Simulation summary

HSE06 run on θ-Al2O3 (C2/m), vacancy of Al next to interstitial H, charge 0, spin 1, on the Al site with 4 O at a mean 1.77 Å, about C1 symmetry, nucleus: O with 4 Al at 1.80 to 2.03 Å, 2.64 Å from the atom with the most spin finished: net p spin on the atom (in its PAW sphere) = 0.026 electrons
HSE06 run on hexagonal gallium(III) nitride, In_Ga–Li_Ga complex, charge -1, spin 1/2, about Cs symmetry, nucleus: N with 3 Ga at 1.94 Å and 1 Li at 2.36 Å, with the most spin finished: net p spin on the atom (in its PAW sphere) = 0.511 electrons
HSE06 run on beta-silicon nitride, point defect Hg_Si, charge -1, spin 1/2, about Cs symmetry, nucleus: N with 2 Si at 1.68 to 1.69 Å and 1 Hg at 2.16 Å, with the most spin finished: net p spin on the atom (in its PAW sphere) = 0.333 electrons
HSE06 run on cubic Y2O3 (Ia-3), Al on Y's site next to Al on Y's site, charge +1, spin 1/2, on the Y site with 6 O at a mean 2.28 Å and the Y site with 6 O at a mean 2.28 Å, about C1 symmetry, nucleus: O with 1 Al at 1.85 Å and 3 Y at 2.34 to 2.38 Å, 2.48 Å from the atom with the most spin (remark: a lower, rearranged state exists) finished: net p spin on the atom (in its PAW sphere) = 0.087 electrons
HSE06 run on tetragonal strontium titanium oxide (I4/mcm), point defect Ag_Ti, charge -1, spin 1, about C1 symmetry, nucleus: O with 1 Ti at 1.84 Å, 1 Ag at 2.09 Å and 3 Sr at 2.57 to 2.77 Å, 2.09 Å from the atom with the most spin, mean of 3 alike (remark: some of the distortion may be the host's own) finished: net p spin on the atom (in its PAW sphere) = 0.130 electrons
HSE06 run on bixbyite In2O3 (Ia-3), C on O's site next to interstitial H, charge 0, spin 1/2, about C1 symmetry, nucleus: O with 4 In at 2.18 to 2.25 Å and 1 H at 2.19 Å, 2.83 Å from the atom with the most spin (remark: this charge is never the stable one) finished: net p spin on the atom (in its PAW sphere) = 0.028 electrons
HSE06 run on sinoite (disilicon dinitride oxide), Al_Si–O_N complex, charge -1, spin 1/2, about C1 symmetry, nucleus: O with 2 Si at 1.62 to 1.63 Å, 3.54 Å from the atom with the most spin (remark: this charge is never the stable one) finished: net p spin on the atom (in its PAW sphere) = 0.005 electrons
HSE06 run on monoclinic hafnium dioxide (P21/c), Ca_Hf–N_O complex, charge +2, spin 1/2, on the O site with 3 Hf at a mean 2.08 Å, about C1 symmetry, nucleus: O with 1 N at 1.35 Å, 2 Hf at 2.17 to 2.55 Å and 1 Ca at 2.26 Å, 1.35 Å from the atom with the most spin finished: net p spin on the atom (in its PAW sphere) = 0.118 electrons
HSE06 run on rutile GeO2 (P42/mnm), Ga on Ge's site next to Ga on Ge's site, charge 0, spin 1, about Cs symmetry, nucleus: O with 1 Ge at 1.93 Å and 2 Ga at 2.04 to 2.06 Å, with the most spin finished: net p spin on the atom (in its PAW sphere) = 0.694 electrons
HSE06 run on HfZrO4 (Pc), Ga on Hf's site next to Si on Hf's site, polar orthorhombic phase, Hf and Zr in alternate (001) planes, charge 0, spin 1/2, about C1 symmetry, nucleus: O with 1 Si at 1.91 Å, 1 Hf at 2.10 Å, 1 O at 2.17 Å and 1 Zr at 2.23 Å, 2.17 Å from the atom with the most spin (remark: a lower, rearranged state exists) finished: net p spin on the atom (in its PAW sphere) = 0.233 electrons
HSE06 run on InGaZnO4 (P2/m), Re on Ga's site, Ga and Zn ordered in rows, charge +2, spin 1, about Cs symmetry, nucleus: O with 1 Re at 1.81 Å and 2 Zn at 2.08 Å, 1.81 Å from the atom with the most spin finished: net p spin on the atom (in its PAW sphere) = 0.061 electrons
HSE06 run on m-zirconium oxide, Ge_Zr–Hf_Zr complex, charge +1, spin 1/2, about C1 symmetry, nucleus: O with 1 Ge at 1.92 Å, 1 Hf at 2.26 Å and 2 Zr at 2.28 to 2.79 Å, 2.46 Å from the atom with the most spin finished: net p spin on the atom (in its PAW sphere) = 0.088 electrons
HSE06 run on wurtzite aluminum nitride, Be_Al–Sc_Al complex, charge +1, spin 1, about C1 symmetry, nucleus: Be with 3 N at 1.67 to 1.71 Å, part of the defect, 2.57 Å from the atom with the most spin finished: net p spin on the atom (in its PAW sphere) = -0.003 electrons
HSE06 run on zircon-type hafnium orthosilicate, Y_Hf–H_i complex, charge -1, spin 1/2, about C1 symmetry, nucleus: O with 1 Si at 1.63 Å, 1 Hf at 2.09 Å and 1 Y at 2.41 Å, 1.9 Å from the atom with the most spin (remark: this charge is never the stable one) finished: net p spin on the atom (in its PAW sphere) = 0.115 electrons
HSE06 run on anatase titania (I41/amd), Mg_Ti–H_i complex, charge 0, spin 1/2, about Cs symmetry, nucleus: O with 3 Ti at 1.93 to 1.99 Å, 2.71 Å from the atom with the most spin, mean of 2 alike (remark: this charge is never the stable one) finished: net p spin on the atom (in its PAW sphere) = 0.032 electrons
HSE06 run on c-boron nitride, V_B–H_i complex, charge 0, spin 1, about C3v symmetry, nucleus: N with 3 B at 1.51 to 1.53 Å, with the most spin, mean of 3 alike finished: net p spin on the atom (in its PAW sphere) = 0.379 electrons